First-principles data

SnSi5 (space group P3m1, No. 156), under biaxial strain of +2.4% in the (0001) plane by r2SCAN -> strain component in the direction normal to (0001) -0.909 %
Ga3B3N4P2 (space group P3m1, No. 156), P = 1.5 GPa by r2SCAN+rVV10 -> cell volume per atom 11.5 Å³/atom
CrRh6B3 (space group Cm, No. 8) by PBE -> calculated band gap on the k-point mesh, which may exceed the true gap (0 if below 0.1 eV) 0.00 eV
CsPbIClBr (space group Pmmm, No. 47) by PET-MAD-S 1.6 (machine-learned potential) -> cell volume per atom 42.9 Å³/atom